Computed values

La5Bi3 (P63/mcm) / r2SCAN+rVV10 / shear modulus: 28.4 GPa / Young's modulus: 72.6 GPa / Poisson ratio: 0.28 / density: 8.06 g/cm³ / hydrostatic bulk modulus: 53.9 GPa / universal anisotropy index: 0.10
Co9FeO20 (P-1) / r2SCAN+U+rVV10 / elastic constant (C45): -0.4 GPa / elastic constant (C46): 4.0 GPa / elastic constant (C56): -0.2 GPa
InPTe4 (P-42c, no. 112) / r2SCAN+rVV10 / mean Bader basin volume (In): 21.3 Å³ / mean Bader basin volume (P): 20.8 Å³ / mean Bader basin volume (Te): 44.1 Å³
Nb6InSi (Pm-3) / DFT-r2SCAN / plasma frequency: 3.92 eV / rms Fermi velocity: 2.84 ×10⁵ m/s / resistivity times mean free path: 10.1 ×10⁻¹⁶ Ω m²
Ba2Au5Al (I4mm) / DFT-r2SCAN / volume: 26.9 Å³ per atom
Pd3Cu (P63/mmc) / DFT-r2SCAN / formation energy: -0.04 eV per atom
AgAl3Sr2Zn4 (P-4m2, no. 115) / DFT-r2SCAN / colour CIELAB (L*): 83 / colour CIELAB (a*): -1 / colour CIELAB (b*): 7 / colour CIELAB (C*): 7
Mn3Se8V (R-3m, no. 166) / r2SCAN+rVV10 / resistivity times mean free path along worst axis: 104 ×10⁻¹⁶ Ω m² / spin polarisation of current: 47 %
Ag4Zn (Immm, no. 71) / DFT-r2SCAN (remark: metallic, and in good metals electrons carry most of the heat) / bulk over shear modulus: 4.17 / longitudinal sound speed: 3.74 km/s / transverse sound speed: 1.59 km/s / mean sound speed: 1.80 km/s / Debye temperature: 210 K / minimum lattice thermal conductivity: 0.59 W/(m K)
AgF6RuTl (C2, no. 5) / r2SCAN shifted to the HSE06 gap / refractive index at long wavelengths: 1.70 / electronic permittivity: 2.88 / refractive index at 589 nm: 1.74 / birefringence at long wavelengths: 0.044 / birefringence at 589 nm: 0.055 / onset of direct absorption at 1 per μm: 2.48 eV
As2Ge2Te5 (P-3m1, no. 164) / GW (G₀W₀@HSE06) / calculated least direct gap: 0.64 eV / quasiparticle weight at valence top: 0.77 / quasiparticle weight at conduction bottom: 0.78 / calculated band gap with spin-orbit coupling: 0.43 eV / calculated least direct gap with spin-orbit coupling: 0.49 eV
CuEr2Ge6 (Amm2, no. 38) / DFT-r2SCAN / colour CIELAB (L*): 83 / colour CIELAB (a*): 0.00 / colour CIELAB (b*): 2 / colour CIELAB (C*): 2